First-principles data

At the GGA-PBEsol level, In3GaBi4 [I-42m, no. 121] shows a bulk modulus B of 37 GPa.
According to PET-OMAD-S (machine-learned potential), BaPdZnIn [R3m, no. 160] has a bulk modulus B of 47 GPa.
At the MACE-MPA-0+D3(BJ) (machine-learned potential) level, MgGeSb2O8 [C2/m, no. 12] shows a bulk modulus B of 75 GPa.
According to GGA-PBEsol, In3Ga2Sb5 [R3m] has a bulk modulus B of 45 GPa.
According to GGA-PBEsol, CsTl2NbTe4 [I-42m, no. 121] has a bulk modulus B of 16 GPa.
At the GGA-PBEsol level, CaNi2InZn2 [P-3m1] shows a bulk modulus B of 73 GPa.
According to GGA-PBEsol, CdMg2Zn2STe4 [Cm, no. 8] has a bulk modulus B of 45 GPa.
According to r2SCAN meta-GGA, Mg2Zn2Se3Te [C2, no. 5] has a bulk modulus B of 53 GPa.
At the HSE06 hybrid DFT level, Ta6WPt [I4/mmm, no. 139] shows a bulk modulus B of 235 GPa.
At the GGA-PBEsol level, TiNiGe [P-62m, no. 189] shows a bulk modulus B of 175 GPa.
At the GGA-PBEsol level, CoNiSn4 [P4/mmm, no. 123] shows a bulk modulus B of 102 GPa.
According to HSE06 hybrid DFT, LiCaCl3 [R3c, no. 161] has a bulk modulus B of 23 GPa.